Computed values

r2SCAN run on orthorhombic calcium copper cobalt nitride (Ca2CuCoN2) [Pmmm, orthorhombic], at T = 600 K finished: cubic anharmonic force as a percentage of the harmonic force at classical thermal displacements = 25, four-phonon share of heat-carrying phonon scattering in per cent = 19, percentage contribution of tunneling to thermal conductivity = 4
HSE06 run on rhombohedral zirconium titanium sulfide (Zr3TiS8) [R-3m, rhombohedral] finished: ε_inf = 7.81, optical index n = 2.80, double refraction = 0.925, below-bandgap Fresnel reflectance = 0.224, electronic polarizability = 44.9 Å³ per formula unit
r²SCAN+rVV10 run on tetragonal zinc gallium aluminum telluride (ZnGaAlTe4) [I-4, tetragonal] finished: constant-volume specific heat capacity at 298 K = 0.246 J/(g K)
r2SCAN run on tetragonal Hf-Zr-Ni-Bi compound HfZr2Ni4Bi4 [I-42m, tetragonal] finished: Frohlich constant for electrons = 0.105, E_b (electron polaron) = 3.0 meV, effective mass of the electron polaron = 0.32 m_e, hole–LO-phonon Fröhlich coupling α_h = 0.162, polaronic binding energy of a hole = 4.6 meV, hole polaron effective mass = 0.69 m_e